Computed values

According to r²SCAN molecular dynamics, the recoil ejection of O from the surface of initially bare cubic TaN(100), then modified (added O: 7.8 per nm²) (outermost O atom with 2 O-Ta bonds to the surface, 11.1 eV recoil along the outward surface normal, 0.77 nm² cell, 0 K, single trajectory) has a normal kinetic energy of the O atom at 54.72 fs of 1.37 eV.